First-principles data

formula  case  method  remark  soft phonon frequency for polarization along c [1/cm]  a-axis soft-mode contribution normalized to the a-axis ionic dielectric constant  relative weight of the soft mode in the phonon part of the permittivity (E ∥ c)
anatase TiO2 with 1 Sr for Ti and 2 Ta for Ti in 8 formula units  lowest arrangement found, stress-free, space group P1, the ideal anatase cell's axes a ≤ b  r²SCAN+rVV10  this method missed its lab check; the cell is polar, so this may be a frozen ferroelectric's response  337  0.15  0.12